Simulation summary

- amorphous WO₃ surface bearing 4.1 OH groups per square nanometer, a model of the native oxide on W metal, MoO2Cl2 adsorbed on a full inhibitor layer of ethanol (bound by EtOH + OH* → C2H5O* + H2O; 3.4 per nm²), 1.46 nm² cell: ωB97M-V//r²SCAN+rVV10 (remark: not checked against measurements; one patch of a glass that a learned potential made) energy change on adsorption of the intact molecule (negative if bound) -0.80 eV
- amorphous Si₃N₄ surface with 4.3 NH₂ nm⁻² and 4.3 NH nm⁻², MoO2Cl2 adsorbed on a full inhibitor layer of dichlorodimethylsilane (bound by SiMe2Cl2 + H* → SiC2H6Cl* + HCl; 2.6 per nm²), less one molecule per cell,, 1.16 nm² cell: r²SCAN+rVV10 (remark: not checked against measurements; one patch of a glass that a learned potential made; the slab has a lower form) energy change on adsorption of the intact molecule (negative if bound) -1.28 eV